Simulation summary

| Crystal | System | Functional | Remark | Result |
|---|---|---|---|---|
| interstitial hydrogen near the interface between amorphous ZrO2 and the underlying amorphous Al2O3 | depth of 2.8 Å in amorphous ZrO2 from interface 1, 1 O neighbor(s) in charge state +1, 2 Zr neighbor(s) in charge state -1 | TASK | one site in one model; a metastable level in HSE06; the H stays a proton, with its electrons on the stack's own atoms; the same calculation in HSE06 missed its lab check | (0/-1) charge transition level above the VBM of amorphous ZrO2 2.71 eV |
| interstitial H near the interface of amorphous ZrO2 on amorphous SiO2 | 0.8 Å into the amorphous SiO2 from interface 1, bonded to 1 O at charge +1, bonded to 1 Zr at charge -1 | HISS | one site in one model; includes a wider rearrangement of the stack; not converged with the cell's size; its depth differs with its charge; the same calculation in HSE06 missed its lab check | (+1/-1) charge transition level above the VBM of amorphous ZrO2 4.22 eV |